Crystal  Space group  System  Functional  Remark  Density of states within about 0.2 eV of the Fermi level [states/eV per atom]
YbHg2(10-11)  P6/mmm  10.6 Å thick  PBEsol  doubtful  1.369
Y2Ni2Sn  Immm  (010) surface, 8.3 Å film  LDA  -  0.843